DFT results

At the r²SCAN+U level, LiCuO2 (C2/c) shows a formation enthalpy of -1.23 eV atom⁻¹.

According to PBEsol, a (311)-oriented MgPt3In5Te surface (Fmm2, orthorhombic) has a surface energy of 0.84 J m⁻².

According to HSE06, Ca12Mg5AuIr6O36 (P-1, triclinic) has a computed E_gap of 0.71 eV.

According to r²SCAN+rVV10, a (011)-oriented CuAl3PN5 surface (C222_1, orthorhombic) has an ionization potential (IP) of 4.49 eV.

At the r²SCANh level, Ca7CuZn8O16 (P1, triclinic) shows a cell volume per atom of 11.7 Å³/atom.

According to r2SCAN, a (10-1)-oriented Zr6C2N surface (C2/m, monoclinic) has a surface energy of 1.71 J m⁻².

According to r²SCAN+U, TaVO5 (P4/n, tetragonal) has a modulus of rigidity of 56 GPa and a Young's modulus of 125 GPa.

According to PBEsol, La3SnN (R-3m, rhombohedral) has a weighted surface energy of the Wulff shape of 0.92 J m⁻², a fraction of the Wulff shape covered by the predominant {hkl} family of 32 %, a flatness of the Wulff construction of 1, an elongation of the crystal's equilibrium form of 1.21, a Wulff crystal sphericity of 0.95 and an E_f of a 5 nm nanoparticle of -0.843 eV atom⁻¹.

Experimentally, Rh2O3 (phase not stated) has a formation enthalpy of -382.39 kJ/mol, or -0.79263 eV/atom (298 K). At the HSE06 level, α-dirhodium trioxide shows a formation enthalpy of -0.88 eV atom⁻¹.

According to r2SCAN, a (01-18)-oriented LiCuZnTe2 surface (R3m, rhombohedral) has a surface energy of 0.29 J m⁻².

At the r2SCAN level, Co3PdPt2 (P6_3/mcm, hexagonal) shows a formation enthalpy of 0.00 eV atom⁻¹.

At the r²SCAN+rVV10 level, a (0001)-oriented In3Se3S surface (P-3m1, trigonal) shows an ionization potential (IP) of 4.60 eV.

According to r2SCAN, MgBeC (P4/nmm, tetragonal) has a formation enthalpy of 0.04 eV atom⁻¹.

At the r2SCAN level, BaHf4N6 (Cmmm, orthorhombic) shows a density of 8.52 g/cm^3, an E_compound − E_competing phases of 41 meV per atom and an energy of cohesion of 6.83 eV atom⁻¹.

According to the study of a defect (r²SCAN, along one configuration coordinate), a P atom occupying a S lattice site (P_S) in K2S3O6 (dipotassium trithionate) (Pnma, orthorhombic) has a Huang-Rhys factor of the defect of 19.5 and a RT width of the acceptor PL band of 0.75 eV.

At the r2SCAN level, Sc2HfNi4Ge2Si2 (Immm, orthorhombic) shows a total magnetic moment per atom of 0.00 μB per atom.

According to r²SCAN+rVV10, Sc7Zr2N6 (P-31m, trigonal) has a total magnetic moment per atom of 0.00 μB per atom.

According to r2SCAN, a H interstitial defect (H_i) in ZrAsP (Pnma, orthorhombic) has a binding energy for single-H insertion of -1.32 eV, a relaxation volume of one H interstitial of 4.5 Å^3 and a change in total magnetization of the cell upon insertion of one H atom of 0.00 Bohr magnetons.

According to r²SCAN+rVV10, Cd7Sb2Te4 (C2/c, monoclinic) has a total magnetic moment per atom of 0.00 μB per atom.

According to an optimally tuned hybrid with spin-orbit coupling, GeSi11As (Cm, monoclinic) has a computed E_gap of 0.58 eV.

According to r2SCAN, La3YSe6 (Ia-3, cubic) has a bulk modulus B_0 of 50 GPa.

According to r²SCAN+D4, LiGeSeS (P21) has a formation enthalpy of -0.75 eV atom⁻¹.

According to r2SCAN, ThSiO4 (I41/a) has a computed E_gap of 5.31 eV.

At the r2SCAN level, a (110)-oriented MnPt4Ga2 surface (Ibam, orthorhombic) shows an E_ad (intact H2O, r2SCAN) of -0.52 eV.